Simulation summary

Ca2YGaTe5 [Cmc21] by r2SCAN+rVV10 => distance to the next valence band 0.00 eV
Hf3RuZn2 [P4/mmm] by r2SCAN => shear modulus 71.0 GPa, Young's modulus 184 GPa, Poisson ratio 0.29, density 12.2 g/cm³, hydrostatic bulk modulus 147 GPa, universal anisotropy index 0.47
HfTi2NiRh2Al3 [Amm2] by r2SCAN => states at the Fermi level 0.21 per eV per atom
SrPdNpO6 [P-31c] by r2SCAN => site moments (Np) 1.04 μB, site moments (O) -0.04 μB
NiAuO2 [R-3m] by r2SCAN+U => width of hyperbolic range 0.00 eV, mean interband ε2 from 800 to 2500 nm 6.0
RbIn2GaI8 [P-3] by r2SCAN+rVV10 => calculated band gap 2.0 eV
SrAl2Te4 [I422] by r2SCAN+rVV10 => energy of formation -1.0 eV per atom
Y2Zn3 [Fdd2] by r2SCAN => mean Bader basin volume (Y) 17.8 Å³, mean Bader basin volume (Zn) 23.3 Å³